Computed values

zinc-blende aluminium nitride, (001) in-plane biaxial strain of +1%
functional: TM
strain energy per atom: 1.688 meV atom⁻¹
average in-plane stress (tensile positive): 2.643 GPa

PbTe (space group P63/mmc), +1.2% biaxial strain in the (11-20) plane
functional: MACE-MPA-0 (machine-learned potential)
strain energy per atom: 1.940 meV atom⁻¹
average in-plane stress (tensile positive): 0.717 GPa

CaF2-type nickel disilicide, (110) in-plane biaxial strain of +0.75%
functional: GFN1-xTB (tight binding)
strain energy per atom: 0.466 meV atom⁻¹
average in-plane stress (tensile positive): 0.608 GPa

CuC2N3 (copper(I) dicyanamide) (space group Cmcm), (010) in-plane biaxial strain of +2%
functional: r2SCAN+D3(BJ)
strain energy per atom: 1.693 meV atom⁻¹
average in-plane stress (tensile positive): 1.099 GPa

Al2PSb (space group R3m), +1.5% uniaxial strain along [0001]
functional: DFT (r2SCAN)
strain energy per atom: 2.217 meV atom⁻¹
uniaxial stress (tension positive): 1.909 GPa

BeMgCd2Te4 (space group P-42m), -0.8% biaxial strain in the (001) plane
functional: PET-OMAD-S (machine-learned potential)
strain energy per atom: 0.551 meV atom⁻¹
average in-plane stress (tensile positive): -0.381 GPa

Cu2Bi2O2SSe (space group P4mm), ε_[001] = -2.4%, uniaxial
functional: rVV10
strain energy per atom: 1.908 meV atom⁻¹
uniaxial stress (tension positive): -1.427 GPa

BaMgAsBr (space group P4/nmm), (110) in-plane biaxial strain of +2%
functional: DFT (r2SCAN)
strain energy per atom: 5.107 meV atom⁻¹
average in-plane stress (tensile positive): 1.341 GPa